First-principles data

According to DFT (r2SCAN), Ti14W4B4C17(0001) (space group R-3m) has a surface energy of 0.8 J/m².
According to DFT (r2SCAN), Cm3TaO7 (space group C222_1) has a density of 10.80 g/cm³, an energy above competing phases of -27 meV/atom and a cohesive energy of 7.05 eV/atom.
According to hybrid DFT (HSE06), Gd4SiO4(AsO4)3 (space group P-4m2) has a theoretical band gap of 0.9 eV.
According to DFT (r2SCAN), BaIrIn4(011) (space group Pmma) has a surface energy of 0.8 J/m².
At the DFT (r2SCAN) level, Na4MoO5 (space group P-1) shows a density of 3.58 g/cm³, an energy above competing phases of -84 meV/atom and a cohesive energy of 4.47 eV/atom.
At the DFT (r2SCAN) level, TlGd4Al3Ta2O16 (space group P2_1/c) shows a density of 8.08 g/cm³, an energy above competing phases of 31 meV/atom and a cohesive energy of 6.80 eV/atom.
According to RPBE against the same mixture relaxed again, FeCo2Si3 (space group Cmmm) (compare: mixture) has an energy in RPBE above the mixture of its competing phases of 141 meV per atom.
According to DFT (r2SCAN), alpha-PbO2-type SnO2 has a shear modulus of 91 GPa and a Young's modulus of 238 GPa. Experiment gives SnO2 (P42/mnm) a shear modulus of 101.7 GPa and a Young's modulus of 263 GPa (298 K).
According to DFT (r2SCAN), YbAgSn(0001) (space group P-6m2) has a work function of 2.8 eV.
At the r2SCAN+rVV10 level, MgCd2ZnTe4 (space group I-4) shows a shear modulus of 16 GPa and a Young's modulus of 42 GPa.
According to DFT (r2SCAN), LaHfO3F(010) (space group Cc) (against: GaN) has a semilocal ionisation energy of 7.05 eV and a semilocal electron affinity of 1.85 eV.
According to DFT (r2SCAN), Ir2In2Sn (space group Pcca) has a formation energy of -0.2 eV per atom.